Computed values

Formula	Case	Method	Remark	Quadrupole coupling C_Q of ²H [MHz]	Field-gradient asymmetry η
amorphous InGaZnO4	H atom (neighbours Zn at 1.76 Å (which has 3 O), In at 1.89 Å (4 O); nearest O at 2.76 and 2.82 Å) at an O vacancy holding one H (charge +1; as H on metal; the missing O was bonded to 2 In, 1 Ga and 1 Zn; nearest metals In at 2.0 Å, Zn at 2.1 Å, Ga at 2.2 Å, In at 2.8 Å and Zn at 3.2 Å)	HSE06 on r2SCAN geometries	such values missed their lab check, which had only other elements; a learned potential made the glass	0.048	0.50